| formula | symmetry | theory | result |
|---|---|---|---|
| YNbGe | I4/mmm | r²SCAN | states at the Fermi level per eV per atom of its element (Y 4d) 0.49; states at the Fermi level per eV per atom of its element (Nb 4d) 0.80; states at the Fermi level per eV per atom of its element (Ge 4s) 0.008; states at the Fermi level per eV per atom of its element (Ge 4p) 0.26 |
| LaCrAl₅ | P4/mmm | r²SCAN | states at the Fermi level per eV per atom of its element (La 5d) 0.31; states at the Fermi level per eV per atom of its element (La 4f) 0.11; states at the Fermi level per eV per atom of its element (Cr 3d) 0.74; states at the Fermi level per eV per atom of its element (Al 3p) 0.27 |
| CaMg₃Pt₂ | C2/m | r²SCAN | states at the Fermi level per eV per atom of its element (Ca 3d) 0.34; states at the Fermi level per eV per atom of its element (Pt 5d) 0.13 |
| V₆C₅ | P3₁12 | r²SCAN | states at the Fermi level per eV per atom of its element (V 3d) 0.88; states at the Fermi level per eV per atom of its element (C 2p) 0.054 |